Simulation summary

[transition-state theory on optB88-vdW//r2SCAN+rVV10] bare TiN(100), tricarbonyl(1,3-cyclohexadiene)ruthenium adsorbed on a full inhibitor layer of bis(dimethylamino)dimethylsilane (bound by SiMe2(NMe2)2 → SiC4H12N* + C2H6N*; 1.1 per nm²), 1.78 nm² cell, gas at 10 Pa (remark: not checked against measurements; with estimated vibrations): log10 θ_mol,eq (fractional, non-reactive) at 250 °C = -7.6
[transition-state theory on HSE06-D3(BJ)//r2SCAN+rVV10] amorphous Al2O3 with 7.2 OH per nm², N,N-dimethylaniline adsorbed, 1.11 nm² cell, gas at 10 Pa (remark: not checked against measurements; one patch of a glass that a learned potential made; the slab has a lower form): log10 θ_mol,eq (fractional, non-reactive) at 250 °C = -2.6